Simulation summary

bulk InAs (F-43m) in which 1.56% of the indium sites are occupied by silicon (impurity density 2.8×10²⁰ cm⁻³), regular array of uncharged dopant atoms, r2SCAN+rVV10-optimized cell of the undoped host, spin-orbit effects omitted by TASK on r²SCAN geometries (remark: the same calculation in HSE06 missed its lab check) → calculated E_g(charged) − E_g(neutral) for the undoped host with as many extra electrons in jellium -0.011 eV
clean monoclinic ZrO2(-111), ordered monolayer of the carboxylic acid C13H26O2 (R-COOH → RCOO* + H*, R = dodecyl, H* on a surface anion) by r²SCAN+rVV10 on rev-vdW-DF2 geometries (remark: this kind of calculation missed its lab check) → surface density that minimises the energy per molecule, of the two values 2.25 and 4.51 2.25 molecules/nm²
Ge substituting for In, with H added, near the a-HfO2/a-In3GaZn2O8 interface, 3.3 Å into the a-In3GaZn2O8 from interface 1 by HSE (remark: one site in one model; this method missed its lab check) → isotropic hyperfine coupling constant A_iso of the 73Ge nucleus with the most spin density, charge state +1 -621.1 MHz
Ti [P63/mmc], N migration by the interstitial mechanism, in the fastest direction, along [001] by r²SCAN + harmonic transition-state theory (remark: this method missed its lab check on diffusivities) → log₁₀[D(100 °C)/(m² s⁻¹)] -39.3, log₁₀[D(400 °C)/(m² s⁻¹)] -24.4, log₁₀[D(800 °C)/(m² s⁻¹)] -17.5, Arrhenius activation energy E_a of diffusion at 400 °C 2.48 eV, base-10 logarithm of the Arrhenius prefactor for diffusion in m²/s at 400 °C -5.9
amorphous Al2O3 with 7.2 OH per 100 Å² of surface, FC6H4NH2 adsorbed, surface cell area 1.11 nm² by transition-state theory on r²SCAN+rVV10 (remark: not checked against measurements; one patch of a glass that a learned potential made; the slab has a lower form) → Arrhenius activation energy for molecular desorption (250 °C) 1.31 eV, log10 of the prefactor of molecular desorption in s⁻¹ at 250 °C 18.4, decadic logarithm of the molecular desorption rate constant in s⁻¹ at 150 °C 2.8, decadic logarithm of the molecular desorption rate constant in s⁻¹ at 250 °C 5.8, decadic logarithm of the molecular desorption rate constant in s⁻¹ at 350 °C 7.8, decadic logarithm of the molecular desorption rate constant in s⁻¹ at 450 °C 9.2
otherwise H-passivated Si(001)-2×1 surface with Ge as the topmost atomic layer, reaction PHC(CH3)3* → PH2* + CH2C(CH3)2(g) (β-hydride elimination; the group's β H atom goes to the P atom that bore the alkyl) at the two atoms of one dimer (Ge-PHC(CH3)3 and Ge-H), 2.36 nm² supercell by transition-state theory on ωB97M-V//r²SCAN+rVV10 (remark: not checked against measurements; a lower path may exist) → log10 k (k in s⁻¹) at 400 °C -9.0, log10 k (k in s⁻¹) at 600 °C -3.6, log10 k (k in s⁻¹) at 800 °C -0.2, log10 k (k in s⁻¹) at 1000 °C 2.1
amorphous 1:1:2 indium-gallium-zinc oxide, O atom (bonded to 2 Ga and 1 Zn; 3.94 Å from the defect) at interstitial H (charge -1; as a hydroxyl; nearest metals Zn at 2.6 Å, Zn at 2.6 Å, Ga at 2.6 Å, Ga at 2.6 Å and In at 2.9 Å) by LAK on r²SCAN geometries (remark: such values missed their lab check; a learned potential made the glass; metals trap two of the electrons, and in HSE06 such forms are almost never as stable as charge +1; includes a lasting rearrangement of the glass) → ¹⁷O quadrupole coupling constant (C_Q) 3.56 MHz
interstitial H near the interface of Al2O3 on Si(001), 1.5 Å into the amorphous Al2O3 from interface 2, the lower (001) face of Si against Al2O3, bonded to 1 O at charge +1, bonded to 1 Si at charge -1 by HSE (remark: one site in one model; its depth differs with its charge; this method missed its lab check; includes rebonding) → configuration coordinate displacement ΔQ for the +1/-1 transition 8.6 amu^½ Å
gaseous WOF4, partial pressure 10 Pa in 100 Pa of N2 by unimolecular rate theory on CCSD(T)//PBE0-D3(BJ) (remark: the same calculation in ωB97M-V missed its lab check on main-group rates) → log10(k_max / s⁻¹) for total one-step unimolecular decomposition at 100 °C, with k_max an upper bound -56.7, log10(k_max / s⁻¹) for total one-step unimolecular decomposition at 200 °C, with k_max an upper bound -40.8, log10(k_max / s⁻¹) for total one-step unimolecular decomposition at 300 °C, with k_max an upper bound -30.5, log10(k_max / s⁻¹) for total one-step unimolecular decomposition at 400 °C, with k_max an upper bound -23.3
β-Si3N4(0001) with 6.0 OH/nm² and 6.0 NH/nm², reaction O-H* + hexyne → O-(hexyne·H)* (hexyne = 3-hexyne), surface cell area 1.50 nm² by r²SCAN+rVV10 (remark: not checked against measurements; the slab has a lower form) → ΔE, separated reactants → adsorbed products, annealed surface -1.48 eV
silicon nitride Si-N scission by HF2⁻ with NH4⁺ (aqueous, cluster model Si(NH2)3-NH2), with 3 extra water molecules treated explicitly, 1 mol L⁻¹ preassembled etchant, via an associative pathway by ωB97M-V/SMD//B3LYP-D4 (remark: this method missed its lab check; the change with temperature is unreliable; ωB97M-V's Si-N barriers are far below those from measured etch rates) → effective activation Gibbs energy at 80 °C (maximum rise above the lowest preceding minimum, reactants included) 37.1 kJ mol⁻¹, common logarithm of the transition-state theory (TST) rate per bond per second with 1 molar pre-associated etchant at 80 °C 7.4
oxygen vacancy near the interface of silicon (001) with Si4O5N2, 0.3 Å into the amorphous Si4O5N2 from interface 1, total charge 0, reaction: Si-Si + NH3 → Si-NH2 + H-Si by RPBE (remark: one path at one site in one model; an end point may not be fully relaxed; more than one step, with one saddle converged; not checked against measurements) → transition-state energy relative to the isolated neutral site and gas-phase NH3 2.50 eV